{"compound": "cubic Laves phase Al2Lu", "space_group": "Fd-3m", "method": "LAK", "remark": "not checked against measurements", "ballistic conductance per area (across the (001) plane) [×10¹⁵ S/m²]": 0.522, "ballistic conductance per area (across the (110) plane) [×10¹⁵ S/m²]": 0.536, "ballistic conductance per area (across the (111) plane) [×10¹⁵ S/m²]": 0.541, "ballistic conductance per area (mean over all planes) [×10¹⁵ S/m²]": 0.535}
{"compound": "amorphous HfO2 on amorphous SiO2 (model 2)", "system": "O atom (bonded to 4 Hf at 2.11 to 2.39 Å; 2.6 Å into the amorphous HfO2 from the interface) in a stack", "method": "HSE06 ΔSCF", "remark": "atoms' shifts narrowly missed their lab check; one small model of the interface", "core-level O 1s binding-energy shift (relative to the mean line inside the amorphous HfO2) [eV]": 0.09}
{"compound": "heavily Ga-doped Si3Ge (P-4m2) with 3.12% substitution on the Ge sublattice (3.8×10²⁰ cm⁻³)", "system": "non-SOC calculation, ordered alloy host at its undoped r2SCAN lattice constants, periodic neutral impurity array", "method": "r2SCAN meta-GGA", "remark": "not checked against measurements", "number of free holes per dopant": 1}
{"compound": "surface-bound CH3C on the (0001) facet of cobalt", "system": "slab cell with a surface area of 0.85 nm²", "method": "rev-vdW-DF2", "work function (9.4 per nm²) [eV]": 3.34, "mean Bader charge per adsorbate (9.4 per nm²) [e]": -0.42, "work function (10.6 per nm²) [eV]": 3.29, "mean Bader charge per adsorbate (10.6 per nm²) [e]": -0.41}
{"compound": "reaction Ru(EtCp)(dmpd)* → Ru(EtCp)* + dmpd* on Ru(0001) precovered with 7.5 O per nm²", "system": "1.59 nm² cell, dmpd: 2,4-dimethylpentadienyl", "method": "harmonic transition-state theory on RPBE//rev-vdW-DF2", "remark": "the path may rise further; only an estimate, as no saddle converged; may be too fast, as any rise to the separated fragments isn't counted; the reactant is unbound in this method, so this means little", "log10 of the forward rate constant in s⁻¹ (200 °C)": -7.7, "log10 of the forward rate constant in s⁻¹ (300 °C)": -3.8, "log10 of the forward rate constant in s⁻¹ (400 °C)": -1.1}
{"compound": "gas-phase protolysis Ir(acac)(CO)2 + CH3OH → Ir(CH3O)(CO)2 + Hacac", "system": "Hacac: acetylacetone (enol), acac: acetylacetonate", "method": "PW6B95-D3(BJ)//ωB97X-D3(BJ)", "remark": "the same calculation in ωB97M-V missed its lab check on transition metals' reaction enthalpies", "reaction enthalpy at 298 K [kJ/mol]": 141.2}
{"compound": "oxygen-deficient Sc-doped rutile TiO2 (2 Ti-site Sc and 1 O vacancy in 8 f.u.)", "system": "lowest arrangement found, (110) film clamped to the lattice of IrO2, space group Imm2, the ideal rutile cell's axes a ≤ b, single domain at 0 K and fixed strain", "method": "DFT-LDA", "remark": "the same calculation in r2SCAN+rVV10 missed its lab check; for one orientation of the dopants; undoped rutile TiO2 comes out much too soft", "lowest principal static permittivity": 21.3, "middle principal static permittivity": 42.9, "highest principal static permittivity": 56.8}
{"compound": "amorphous Al2O3 surface bearing 7.2 OH groups per nm²", "system": "reaction Mo(MeCp)(CO)2(NO) → Mo(MeCp)(CO)(NO)* + CO (Mo(MeCp)(CO)2(NO) = dicarbonyl(methylcyclopentadienyl)(nitrosyl)molybdenum) at a full inhibitor layer of bis(dimethylamino)dimethylsilane (bound by SiMe2(NMe2)2 + H* → SiC4H12N* + C2H7N; 1.8 per nm²), less one molecule per cell,, in-plane cell area 1.11 nm²", "method": "HSE06-D3(BJ)//r2SCAN+rVV10", "remark": "not checked against measurements; one patch of a glass that a learned potential made; the slab has a lower form", "reaction energy (from the separated reactants to the adsorbed products) [eV]": -0.43, "reaction energy (from the separated reactants to the separated products) [eV]": -0.32}
{"compound": "a-In-Zn-O (In:Zn = 5:1) containing an Cl_i defect", "system": "at a site where it rests at charge -1 as a chloride ion, with Cl bonded to In at 2.48 Å, Zn at 2.78 Å, In at 2.83 Å, Fermi level at the conduction band minimum, against ½Cl2", "method": "HSE06 (relaxed in HSE06)", "remark": "a learned potential made the glass; not checked against measurements; one site in one model", "formation energy (charge -1) [eV]": -1.16}
{"compound": "SiGe (F-43m) at a substitutional Ga doping level of 8.7×10²⁰ cm⁻³ (Si-site dopant fraction x = 3.7%)", "system": "non-SOC calculation, ordered alloy host at its undoped r2SCAN lattice constants, periodic neutral impurity array", "method": "TASK on r2SCAN geometries", "remark": "not checked against measurements", "dopant scattering potential for holes (rms matrix element times cell volume, between states 0.65 Å⁻¹ apart and 0.43 eV from the band edge) [eV Å³]": 46}
{"compound": "B1 magnesium monoxide", "system": "point defect As_i, defect charge +3, carrier-phonon scattering not included", "method": "r2SCAN + T-matrix and Boltzmann transport", "remark": "this method missed its lab check on dopants that give free carriers; the defect's scattering is probably a little low", "lattice thermal conductivity at 300 K (1e17 defects/cm³) [W/(m K)]": 53.7, "lattice thermal conductivity at 300 K (1e18 defects/cm³) [W/(m K)]": 53.1, "lattice thermal conductivity at 300 K (1e19 defects/cm³) [W/(m K)]": 48.3, "lattice thermal conductivity at 300 K (1e20 defects/cm³) [W/(m K)]": 29.2, "lattice thermal conductivity at 300 K (1e21 defects/cm³) [W/(m K)]": 10.7}
{"compound": "formation of Mo((CH3)3CN)* and CH3C(CH2)(CH3)N* from the adsorbed Mo(CH3C(CH2)(CH3)N)((CH3)3CN) complex on Mo(321)", "method": "rev-vdW-DF2", "remark": "this method puts whole depositions too far uphill", "reaction energy (each species adsorbed separately) [eV]": 0.29}